With r²SCAN molecular dynamics, we obtain for the recoil ejection of Hf from the surface of rearranged form of bare monoclinic HfO2(001), then modified (O replaced by 2 Cl: 2.8 per nm²) (kick along the outward normal to the Hf atom, which has 4 Hf-O and 2 Hf-Cl bonds to the surface and lies 3.39 Å below the highest atom, 1.06 nm² cell at 0 K, one trajectory after a recoil of 15.22 eV, the departing fragment being the kicked atoms with any ligands that hung on them, less any that have broken away) (remark: may be off, as the trajectory didn't conserve energy well) a greatest force pulling the departing fragment back of 8.53 eV/Å and a rise of the departing fragment at the greatest force of 0.74 Å.